1. RhZnSn (F-43m), (110)-oriented surface, 6.4 Å thick layer: HISS WF 4.47 eV
2. Zr2Ga (P63/mmc), (10-10)-oriented surface, 12.5 Å thick layer: HSE12s WF 3.73 eV
3. CdI2, neutral I vacancy in a sheet, 36-atom cell: r²SCAN WF 3.68 eV
4. MnNi3Ga2 (P-3m1), (10-10)-oriented surface, 10.5 Å thick layer: HSE06 (remark: doubtful) WF 4.71 eV